DFT results

Task: estimate the TM result for YIn2Ga6 in P6/mmm.
Answer: electronic density of states near the Fermi level (within about 0.2 eV) 0.384 states/eV per atom

Q: What does r2SCAN meta-GGA give for tetragonal NbV4Co5 intermetallic in P4/mmm (on the lattice of NbV4Rh5)?
A: The electronic density of states near the Fermi level (within about 0.2 eV) is 1.350 states/eV per atom.

Q: What does BLYP give for tetragonal V2Sn intermetallic in I4/mmm (+1.5% biaxial strain in the (001) plane)?
A: The electronic density of states near the Fermi level (within about 0.2 eV) is 0.679 states/eV per atom and the average vF is 3.058 10⁵ m/s.

Q: What does mBEEF give for Ti3Nb3Ge2Si in P-62m?
A: The electronic density of states near the Fermi level (within about 0.2 eV) is 0.711 states/eV per atom.

Q: What does r2SCAN meta-GGA give for hexagonal Na2AgAuTe2 (sodium silver gold telluride) in P-6m2?
A: The electronic density of states near the Fermi level (within about 0.2 eV) is 0.026 states/eV per atom, the Hill shear modulus is 11.69 GPa, the VRH Young's modulus is 31.37 GPa, the C11 is 90.91 GPa, the C12 is 63.03 GPa and the C13 is 12.20 GPa.

Task: estimate the r2SCAN meta-GGA result for orthorhombic RuIrNi2Al4 intermetallic in Pmm2.
Answer: electronic density of states near the Fermi level (within about 0.2 eV) 0.413 states/eV per atom

Experiment gives CaCuO2 (P4/mmm) an ordered moment of 0.51 μB (for Cu).
Q: What does MS0 give for CaCuO2 in Pmmn (remark: doubtful: the run may have ended in a false, metastable or unconverged electronic or spin state)?
A: The electronic density of states near the Fermi level (within about 0.2 eV) is 0.938 states/eV per atom and the largest atomic spin magnetic moment is 0.000 Bohr magnetons.

Q: What does AM05 give for tetragonal dimanganese boride in I4/mcm (-1.5% uniaxial strain along [100])?
A: The electronic density of states near the Fermi level (within about 0.2 eV) is 0.816 states/eV per atom.

Task: estimate the r2SCAN meta-GGA result for orthorhombic Ca4AgSnN2 (calcium silver tin nitride) in Amm2 (+2.4% uniaxial strain along [001], other dimensions held).
Answer: electronic density of states near the Fermi level (within about 0.2 eV) 0.254 states/eV per atom, total energy per atom referenced to zero strain 2.712 meV atom⁻¹ and uniaxial tensile stress (negative in compression) 1.744 GPa

Task: estimate the GGA-PBEsol result for tetragonal Pt5LiAg2 intermetallic in I4/mmm.
Answer: electronic density of states near the Fermi level (within about 0.2 eV) 0.630 states/eV per atom

Q: What does LAK give for monoclinic Zn2V2Se3S3 in Pm?
A: The electronic density of states near the Fermi level (within about 0.2 eV) is 0.334 states/eV per atom, the near-EF spin polarization is 80.50 % and the largest atomic spin magnetic moment is 1.532 Bohr magnetons.

Q: What does DFT-LDA give for monoclinic NbSn2S6 (niobium tin sulfide) in C2/m (+1.5% uniaxial strain along [001])?
A: The electronic density of states near the Fermi level (within about 0.2 eV) is 0.218 states/eV per atom.